Relaxed structures from a DFT study of the etch step (*N)2(*NH)Si(NH2) + HF(g) + HF(g) → (*N)2(*NH)SiF + HF(g) + NH3(g) (HF replacing NH2, with a second HF as the proton's relay) on β-Si3N4(0001) with 6.0 NH2 and 6.0 NH per nm²

They can include metastable forms and reference structures, such as a clean host or a free molecule. Learned potentials proposed many of the starting structures, and made any amorphous part.

A slab (F2H47N69Si45), relaxed in r2SCAN+rVV10 with the first 60 atoms held:
163
Lattice="13.1581 0 0 -6.5791 11.3953 0 0 0 25" pbc="T T F"
H 10.907 0.976 6
H 6.859 1.361 6
H 1.971 1.461 6
H 4.328 4.775 6
H 0.28 5.159 6
H 8.55 5.26 6
H -2.251 8.573 6
H 6.859 8.958 6
H 1.971 9.058 6
H 4.546 1.866 6.36
H -0.657 2.727 6.36
H 9.269 3.005 6.359
H -2.033 5.664 6.36
H 5.922 6.525 6.36
H 2.689 6.803 6.359
H 4.546 9.463 6.36
H -0.657 10.323 6.36
H -3.89 10.602 6.359
N 8.772 0 7.197
Si 10.487 0.212 7.197
Si 7.731 1.379 7.197
Si 1.52 2.207 7.197
N -0.203 2.392 7.197
N 4.609 2.426 7.197
N 8.752 2.779 7.197
N 2.193 3.798 7.197
Si 3.908 4.011 7.197
Si 1.152 5.177 7.197
Si 8.099 6.006 7.197
N -1.97 6.225 7.197
N 6.376 6.191 7.197
N 2.173 6.577 7.197
N -4.386 7.597 7.197
Si -2.672 7.809 7.197
Si 7.731 8.975 7.197
Si 1.52 9.804 7.197
N -0.203 9.989 7.197
N 4.609 10.023 7.197
N -4.406 10.375 7.197
N 4.386 0 8.649
N 10.985 1.02 8.649
N 1.97 1.372 8.649
N 6.783 1.406 8.649
Si 5.059 1.591 8.649
Si -1.152 2.42 8.649
Si 9.251 3.586 8.649
N -2.193 3.799 8.649
N 4.406 4.818 8.649
N 0.203 5.205 8.649
N 8.549 5.171 8.649
Si -1.52 5.389 8.649
Si 5.427 6.218 8.649
Si 2.672 7.384 8.649
N 4.386 7.597 8.649
N -2.173 8.617 8.649
N 1.97 8.969 8.649
N 6.782 9.003 8.649
Si 5.059 9.188 8.649
Si -1.152 10.017 8.649
Si -3.908 11.183 8.649
N 8.773 0 10.122
Si 10.492 0.2 10.101
Si 7.737 1.389 10.108
Si 1.505 2.213 10.085
N -0.218 2.391 10.096
N 4.614 2.412 10.099
N 8.759 2.794 10.093
N 2.192 3.799 10.13
Si 3.916 4.001 10.105
Si 1.16 5.194 10.103
Si 8.083 6.008 10.101
N -1.958 6.214 10.095
N 6.358 6.191 10.096
N 2.181 6.594 10.098
N 8.77 7.599 10.127
Si -2.668 7.797 10.101
Si 7.735 8.986 10.102
Si 1.509 9.806 10.102
N -0.217 9.986 10.095
N 4.619 10.011 10.095
N -4.4 10.388 10.094
N 1.953 1.37 11.54
Si -3.9 11.189 11.548
N 10.99 1.002 11.555
N 6.801 1.412 11.564
Si 5.084 1.586 11.561
Si -1.174 2.407 11.552
Si 9.246 3.61 11.551
N -2.189 3.802 11.644
N 4.399 4.808 11.559
N 0.221 5.219 11.562
N 8.537 5.185 11.553
Si -1.5 5.388 11.556
Si 5.413 6.208 11.558
Si 2.667 7.406 11.562
N -2.177 8.6 11.556
N 1.948 8.976 11.559
N 6.797 9.029 11.56
Si 5.075 9.192 11.561
Si -1.164 10 11.551
N -2.19 11.391 11.639
N 4.387 7.603 11.652
Si 1.531 2.263 12.933
N -0.16 2.419 12.941
N 4.538 2.444 12.924
N 8.754 2.746 12.928
N 6.423 6.22 12.936
N -2.006 6.251 12.941
N 2.178 6.532 12.949
N -0.164 10.003 12.938
N 4.565 10.063 12.943
Si 10.46 0.235 13.022
Si 7.732 1.386 13.048
Si 3.917 4.024 13.035
Si 1.146 5.178 13.029
Si 8.118 6.01 13.021
Si -2.677 7.819 13.023
Si 7.725 8.964 13.024
Si 1.534 9.812 13.025
N -4.402 10.342 12.953
N 8.76 0.002 13.15
N 2.198 3.804 13.176
N -4.384 7.605 13.177
H 9.492 2.725 13.629
H -0.483 3.127 13.603
H -2.425 5.62 13.624
H 2.929 6.484 13.638
H 6.076 6.88 13.629
H 4.142 9.431 13.623
H -3.626 10.265 13.615
H -0.615 10.5 13.698
H 4.557 1.892 13.783
H 1.413 0.375 14.342
N 10.866 1.142 14.426
N 1.864 1.288 14.444
N 0.158 5.068 14.441
N 8.688 5.191 14.429
N -2.247 8.711 14.435
N 6.731 8.906 14.429
N 2.095 9.001 14.437
N 6.926 1.558 14.546
N 4.339 4.892 14.455
H 11.818 1.385 14.638
H 8.384 4.243 14.595
H 5.314 5.128 14.57
H -0.519 5.8 14.597
H 1.8 8.051 14.606
H 6.02 9.609 14.565
H 2.886 1.085 14.712
H 6.434 2.436 14.654
H -1.272 8.827 14.665
H 6.331 0.85 14.956
H 10.307 0.976 15.25
H 1.499 1.794 15.251
H 3.971 4.455 15.297
H 0.68 4.865 15.284
H 8.661 5.738 15.278
H -2.787 8.497 15.261
H 7.184 8.645 15.292
H 2.087 9.555 15.282
F 4.215 0.949 15.353
H 3.793 2.017 16.081
F 3.322 2.814 16.472

A slab (F2H47N69Si45), relaxed in r2SCAN+rVV10 with the first 60 atoms held:
163
Lattice="13.1581 0 0 -6.5791 11.3953 0 0 0 25" pbc="T T F"
H 10.907 0.976 6
H 6.859 1.361 6
H 1.971 1.461 6
H 4.328 4.775 6
H 0.28 5.159 6
H 8.55 5.26 6
H -2.251 8.573 6
H 6.859 8.958 6
H 1.971 9.058 6
H 4.546 1.866 6.36
H -0.657 2.727 6.36
H 9.269 3.005 6.359
H -2.033 5.664 6.36
H 5.922 6.525 6.36
H 2.689 6.803 6.359
H 4.546 9.463 6.36
H -0.657 10.323 6.36
H -3.89 10.602 6.359
N 8.772 0 7.197
Si 10.487 0.212 7.197
Si 7.731 1.379 7.197
Si 1.52 2.207 7.197
N -0.203 2.392 7.197
N 4.609 2.426 7.197
N 8.752 2.779 7.197
N 2.193 3.798 7.197
Si 3.908 4.011 7.197
Si 1.152 5.177 7.197
Si 8.099 6.006 7.197
N -1.97 6.225 7.197
N 6.376 6.191 7.197
N 2.173 6.577 7.197
N -4.386 7.597 7.197
Si -2.672 7.809 7.197
Si 7.731 8.975 7.197
Si 1.52 9.804 7.197
N -0.203 9.989 7.197
N 4.609 10.023 7.197
N -4.406 10.375 7.197
N 4.386 0 8.649
N 10.985 1.02 8.649
N 1.97 1.372 8.649
N 6.783 1.406 8.649
Si 5.059 1.591 8.649
Si -1.152 2.42 8.649
Si 9.251 3.586 8.649
N -2.193 3.799 8.649
N 4.406 4.818 8.649
N 0.203 5.205 8.649
N 8.549 5.171 8.649
Si -1.52 5.389 8.649
Si 5.427 6.218 8.649
Si 2.672 7.384 8.649
N 4.386 7.597 8.649
N -2.173 8.617 8.649
N 1.97 8.969 8.649
N 6.782 9.003 8.649
Si 5.059 9.188 8.649
Si -1.152 10.017 8.649
Si -3.908 11.183 8.649
N 8.773 0.002 10.124
Si 10.493 0.201 10.104
Si 7.74 1.39 10.102
Si 1.506 2.215 10.083
N -0.219 2.386 10.1
N 4.611 2.414 10.099
N 8.76 2.795 10.098
N 2.191 3.801 10.116
Si 3.911 4.006 10.101
Si 1.158 5.193 10.104
Si 8.085 6.005 10.103
N -1.96 6.209 10.098
N 6.36 6.192 10.096
N 2.181 6.594 10.096
N 8.771 7.595 10.128
Si -2.666 7.794 10.1
Si 7.736 8.983 10.102
Si 1.51 9.806 10.101
N -0.216 9.987 10.093
N 4.618 10.011 10.095
N -4.398 10.385 10.092
N 1.978 1.377 11.528
N 4.395 4.818 11.55
Si -3.903 11.188 11.546
N 10.981 1.003 11.56
N 6.797 1.409 11.559
Si 5.077 1.583 11.551
Si -1.164 2.398 11.566
Si 9.251 3.607 11.559
N 0.22 5.214 11.557
N 8.537 5.18 11.558
Si -1.495 5.386 11.563
Si 5.414 6.212 11.558
Si 2.665 7.402 11.561
N -2.176 8.602 11.552
N 1.954 8.977 11.554
N 6.796 9.022 11.558
Si 5.075 9.191 11.562
Si -1.16 9.997 11.55
N -2.188 11.388 11.645
N -2.185 3.795 11.662
N 4.386 7.603 11.655
Si 1.547 2.254 12.932
N 4.572 2.462 12.929
N 8.746 2.738 12.944
N 6.42 6.209 12.941
N -1.999 6.262 12.941
N 2.153 6.54 12.943
N -0.156 10.004 12.933
N 4.578 10.064 12.944
N -4.408 10.345 12.949
Si 10.479 0.235 13.037
Si 7.738 1.365 13.013
N -0.143 2.366 12.951
Si 3.908 4.037 13.021
Si 1.134 5.171 13.039
Si 8.119 6.014 13.023
Si -2.682 7.823 13.017
Si 7.718 8.971 13.025
Si 1.542 9.801 13.023
N 2.204 3.807 13.123
N -4.388 7.609 13.174
N 2.187 11.391 13.165
H 9.513 2.675 13.617
H -2.377 5.632 13.647
H 6.073 6.874 13.632
H 4.204 9.43 13.648
H -3.634 10.244 13.606
H -0.496 2.998 13.67
H 2.884 6.529 13.652
H -0.558 10.588 13.659
H 4.931 2.034 13.775
N 10.848 1.144 14.445
H 3.031 1.181 14.449
N 8.694 5.2 14.43
N -2.251 8.736 14.428
N 6.732 8.9 14.439
N 2.09 8.989 14.438
N 2.038 1.398 14.455
N 6.758 1.379 14.463
N 4.319 4.879 14.456
N 0.192 5.035 14.452
H 1.53 0.525 14.59
H 8.437 4.237 14.578
H 1.767 8.053 14.632
H -1.263 8.845 14.61
H 6.101 9.666 14.626
H 5.274 5.132 14.655
H -0.471 5.74 14.723
H 11.79 1.265 14.793
H 6.565 2.299 14.842
H 7.149 0.812 15.204
H 10.254 0.924 15.233
H 0.576 4.501 15.23
H 1.814 2.099 15.28
H 3.783 4.652 15.282
H 8.676 5.733 15.287
H -2.73 8.427 15.264
H 7.226 8.63 15.278
H 2.166 9.545 15.277
F 1.336 2.999 16.242
F -0.205 1.246 16.44
H 0.403 2.047 16.461

A slab (F2H47N69Si45), relaxed in r2SCAN+rVV10 with the first 60 atoms held:
163
Lattice="13.1581 0 0 -6.5791 11.3953 0 0 0 25" pbc="T T F"
H 10.907 0.976 6
H 6.859 1.361 6
H 1.971 1.461 6
H 4.328 4.775 6
H 0.28 5.159 6
H 8.55 5.26 6
H -2.251 8.573 6
H 6.859 8.958 6
H 1.971 9.058 6
H 4.546 1.866 6.36
H -0.657 2.727 6.36
H 9.269 3.005 6.359
H -2.033 5.664 6.36
H 5.922 6.525 6.36
H 2.689 6.803 6.359
H 4.546 9.463 6.36
H -0.657 10.323 6.36
H -3.89 10.602 6.359
N 8.772 0 7.197
Si 10.487 0.212 7.197
Si 7.731 1.379 7.197
Si 1.52 2.207 7.197
N -0.203 2.392 7.197
N 4.609 2.426 7.197
N 8.752 2.779 7.197
N 2.193 3.798 7.197
Si 3.908 4.011 7.197
Si 1.152 5.177 7.197
Si 8.099 6.006 7.197
N -1.97 6.225 7.197
N 6.376 6.191 7.197
N 2.173 6.577 7.197
N -4.386 7.597 7.197
Si -2.672 7.809 7.197
Si 7.731 8.975 7.197
Si 1.52 9.804 7.197
N -0.203 9.989 7.197
N 4.609 10.023 7.197
N -4.406 10.375 7.197
N 4.386 0 8.649
N 10.985 1.02 8.649
N 1.97 1.372 8.649
N 6.783 1.406 8.649
Si 5.059 1.591 8.649
Si -1.152 2.42 8.649
Si 9.251 3.586 8.649
N -2.193 3.799 8.649
N 4.406 4.818 8.649
N 0.203 5.205 8.649
N 8.549 5.171 8.649
Si -1.52 5.389 8.649
Si 5.427 6.218 8.649
Si 2.672 7.384 8.649
N 4.386 7.597 8.649
N -2.173 8.617 8.649
N 1.97 8.969 8.649
N 6.782 9.003 8.649
Si 5.059 9.188 8.649
Si -1.152 10.017 8.649
Si -3.908 11.183 8.649
N 8.772 -0.001 10.121
Si 10.493 0.201 10.108
Si 7.739 1.388 10.102
Si 1.506 2.203 10.104
N -0.217 2.395 10.098
N 4.619 2.41 10.098
N 8.757 2.792 10.095
N 2.194 3.798 10.135
Si 3.918 3.995 10.103
Si 1.164 5.187 10.084
Si 8.087 6.008 10.105
N -1.959 6.215 10.093
N 6.36 6.187 10.092
N 2.179 6.59 10.096
N -4.383 7.598 10.122
Si -2.665 7.802 10.103
Si 7.74 8.987 10.102
Si 1.506 9.807 10.101
N -0.219 9.988 10.095
N 4.619 10.009 10.094
N -4.397 10.392 10.097
N 0.212 5.215 11.542
Si -1.519 5.377 11.544
N 10.985 1 11.563
N 1.96 1.382 11.563
N 6.803 1.421 11.559
Si 5.085 1.581 11.559
Si -1.173 2.402 11.555
Si 9.24 3.61 11.552
N 10.96 3.797 11.628
N 4.405 4.798 11.56
N 8.532 5.184 11.56
Si 5.414 6.206 11.551
Si 2.671 7.413 11.551
N 4.384 7.595 11.642
N -2.156 8.59 11.562
N 1.948 8.973 11.555
N 6.801 9.008 11.554
Si 5.084 9.183 11.554
Si -1.156 10 11.562
Si -3.909 11.196 11.562
N -2.188 11.391 11.653
N 4.57 2.444 12.944
N -0.153 2.453 12.924
N 8.756 2.733 12.935
Si 1.201 5.138 12.93
N 6.409 6.21 12.929
N 2.178 6.523 12.942
N -0.147 10.013 12.943
N 4.584 10.042 12.934
N -4.404 10.315 12.941
Si 10.494 0.212 13.049
Si 7.737 1.365 13.025
Si 1.525 2.195 13.031
Si 3.921 4.017 13.029
Si 8.1 6.002 13.043
N -2 6.232 12.95
Si -2.679 7.816 13.027
Si 7.728 8.946 13.024
Si 1.552 9.818 13.022
N 8.782 0.009 13.151
N 2.201 3.789 13.203
N -4.377 7.584 13.161
H 4.172 1.812 13.637
H -2.421 5.591 13.623
H 2.953 6.459 13.604
H 6.07 6.872 13.625
H 4.2 9.412 13.636
H -3.653 10.266 13.63
H -0.485 10.69 13.626
H 9.377 2.922 13.713
H -0.665 2.717 13.763
H -0.46 6.134 14.282
N 6.753 1.292 14.439
N 2.063 1.371 14.443
N 4.338 4.924 14.438
N 0.169 5.332 14.431
N -2.229 8.699 14.437
N 6.74 8.855 14.431
N 2.134 9.008 14.425
N 11.049 0.841 14.542
N 8.521 5.214 14.488
H -1.255 8.95 14.527
H 1.791 0.406 14.563
H 6.098 2.041 14.609
H 5.315 5.153 14.57
H 1.837 8.071 14.637
H 6.078 9.589 14.63
H 12.053 0.785 14.655
H 8.225 4.28 14.708
H -0.508 4.546 14.689
H 10.764 1.743 14.905
F -1.698 3.705 15.128
H 0.755 5.508 15.243
H 9.116 5.618 15.197
H 7.246 1.031 15.282
H 1.993 1.889 15.307
H 3.934 4.567 15.293
H -2.569 8.277 15.293
H 7.211 8.533 15.265
H 2.244 9.578 15.251
H -2.087 4.802 15.794
F -2.284 5.715 16.18

A slab (F2H47N69Si45), relaxed in r2SCAN+rVV10 with the first 60 atoms held:
163
Lattice="13.1581 0 0 -6.5791 11.3953 0 0 0 25" pbc="T T F"
H 10.907 0.976 6
H 6.859 1.361 6
H 1.971 1.461 6
H 4.328 4.775 6
H 0.28 5.159 6
H 8.55 5.26 6
H -2.251 8.573 6
H 6.859 8.958 6
H 1.971 9.058 6
H 4.546 1.866 6.36
H -0.657 2.727 6.36
H 9.269 3.005 6.359
H -2.033 5.664 6.36
H 5.922 6.525 6.36
H 2.689 6.803 6.359
H 4.546 9.463 6.36
H -0.657 10.323 6.36
H -3.89 10.602 6.359
N 8.772 0 7.197
Si 10.487 0.212 7.197
Si 7.731 1.379 7.197
Si 1.52 2.207 7.197
N -0.203 2.392 7.197
N 4.609 2.426 7.197
N 8.752 2.779 7.197
N 2.193 3.798 7.197
Si 3.908 4.011 7.197
Si 1.152 5.177 7.197
Si 8.099 6.006 7.197
N -1.97 6.225 7.197
N 6.376 6.191 7.197
N 2.173 6.577 7.197
N -4.386 7.597 7.197
Si -2.672 7.809 7.197
Si 7.731 8.975 7.197
Si 1.52 9.804 7.197
N -0.203 9.989 7.197
N 4.609 10.023 7.197
N -4.406 10.375 7.197
N 4.386 0 8.649
N 10.985 1.02 8.649
N 1.97 1.372 8.649
N 6.783 1.406 8.649
Si 5.059 1.591 8.649
Si -1.152 2.42 8.649
Si 9.251 3.586 8.649
N -2.193 3.799 8.649
N 4.406 4.818 8.649
N 0.203 5.205 8.649
N 8.549 5.171 8.649
Si -1.52 5.389 8.649
Si 5.427 6.218 8.649
Si 2.672 7.384 8.649
N 4.386 7.597 8.649
N -2.173 8.617 8.649
N 1.97 8.969 8.649
N 6.782 9.003 8.649
Si 5.059 9.188 8.649
Si -1.152 10.017 8.649
Si -3.908 11.183 8.649
N 8.773 -0.001 10.126
Si 10.495 0.201 10.108
Si 7.739 1.389 10.101
Si 1.505 2.204 10.106
N -0.22 2.396 10.101
N 4.616 2.41 10.096
N 8.757 2.793 10.093
N 2.193 3.798 10.135
Si 3.917 3.996 10.103
Si 1.163 5.188 10.087
Si 8.087 6.006 10.106
N -1.96 6.212 10.096
N 6.361 6.186 10.091
N 2.181 6.589 10.094
N -4.383 7.596 10.123
Si -2.666 7.799 10.103
Si 7.741 8.986 10.101
Si 1.505 9.807 10.101
N -0.22 9.987 10.095
N 4.621 10.011 10.094
N -4.397 10.391 10.096
N 0.214 5.222 11.55
Si -1.518 5.376 11.549
Si 2.683 7.414 11.543
N 10.986 0.999 11.565
N 1.954 1.38 11.564
N 6.795 1.416 11.553
Si 5.077 1.578 11.556
Si -1.172 2.403 11.562
Si 9.234 3.606 11.556
N 10.957 3.796 11.644
N 4.409 4.798 11.559
N 8.529 5.18 11.56
Si 5.42 6.206 11.552
N 4.394 7.599 11.636
N -2.158 8.586 11.562
N 1.95 8.97 11.553
N 6.805 9.008 11.554
Si 5.089 9.187 11.554
Si -1.16 9.999 11.56
Si -3.913 11.195 11.562
N -2.192 11.388 11.65
N -0.16 2.441 12.937
N 4.565 2.441 12.94
N 8.749 2.719 12.931
Si 1.213 5.151 12.937
N 6.414 6.21 12.931
N 2.207 6.524 12.932
N -0.152 10.006 12.94
N 4.585 10.053 12.928
N -4.404 10.315 12.94
Si 10.484 0.217 13.042
Si 7.725 1.354 13.017
Si 1.525 2.196 13.034
Si 3.921 4.015 13.026
Si 8.104 5.997 13.048
N -2.002 6.232 12.959
Si -2.682 7.82 13.029
Si 7.728 8.947 13.026
Si 1.546 9.805 13.02
N 2.2 3.791 13.195
N -4.378 7.583 13.168
N 2.194 11.391 13.167
H 4.163 1.811 13.633
H 9.493 2.715 13.625
H -2.459 5.598 13.616
H 2.987 6.451 13.587
H 6.067 6.864 13.632
H 4.233 9.425 13.647
H -3.66 10.282 13.636
H -0.491 10.683 13.624
H -0.623 2.814 13.765
H -0.54 6.062 14.204
N 6.73 1.28 14.426
N 2.074 1.378 14.446
N 4.341 4.918 14.437
N 0.212 5.389 14.436
N -2.231 8.702 14.438
N 6.736 8.869 14.432
N 2.123 8.984 14.422
N 10.883 1.013 14.493
N 8.529 5.19 14.48
H -1.255 8.938 14.544
H 1.762 0.425 14.57
H 6.082 2.035 14.592
H 8.34 4.207 14.589
H 5.32 5.129 14.578
H 1.851 8.029 14.586
H 6.119 9.642 14.636
H 11.761 1.411 14.773
H -0.301 4.533 14.857
H 10.184 1.131 15.206
H 9.177 5.537 15.173
H 0.79 5.778 15.176
H 7.207 1.011 15.274
H 1.956 1.907 15.3
H 3.924 4.567 15.288
H -2.602 8.309 15.295
H 7.207 8.538 15.262
H 2.153 9.526 15.273
F -1.153 3.544 15.467
H -1.85 4.601 15.942
F -2.259 5.489 16.183
